Calculated properties

LAK predicts that B2PSb [R3m] has a calculated minimum direct energy gap of 1.445 eV. HSEsol gives a (001) film of YScSb2 (about 8 Å thick ({110} on the underlying cubic axes), with P for the outermost Sb) a calculated minimum direct energy gap of 0.889 eV. vdW-DF3-opt1 predicts that In2SeS [Pmn21] has a calculated minimum direct energy gap of 1.519 eV. HISS+SOC predicts that InGaP2(11-20) surface [R-3m] (9.9-Å-thick slab) has a calculated minimum direct energy gap of 1.659 eV. When bulk Ga0.5In0.5P (alloy, F-43m) is measured, the band gap is 1.9 eV (298 K, direct, random alloy (disordered Ga/In)). HSE06 predicts that the (10-10) facet of magnesium nitride (Mg3N2) [P63/mmc] (12.0-Å-thick slab) has a calculated minimum direct energy gap of 1.260 eV. In experiments on bulk Mg3N2 (anti-bixbyite, Ia-3), the band gap is 2.8 eV. r²SCAN predicts that Mg3Zn3S5Se(010) surface [Cm] (17.7-Å-thick slab) has a calculated minimum direct energy gap of 3.199 eV. HISS predicts that the (100) surface of InGaPAs [Pmm2] (10.1 Å film) has a calculated minimum direct energy gap of 1.935 eV. rMGGAC gives LiMgH3(11-20) surface [R-3] (5.0-Å-thick slab) a calculated minimum direct energy gap of 3.530 eV. HSE06+D3 predicts that In5Ga3Te2Se6 [Cm] has a calculated minimum direct energy gap of 1.313 eV. HSE06 gives LaCN2F(100) surface [Cmcm] (7.7-Å-thick slab) a calculated minimum direct energy gap of 4.564 eV. HSE03 gives the (100) surface of CaAl2Te4 [P4/nbm] (4.0 Å film) a calculated minimum direct energy gap of 2.752 eV. HSE06 predicts that MgHg2SSe2(010) surface [Cmc21] (10.9-Å-thick slab) has a calculated minimum direct energy gap of 1.827 eV.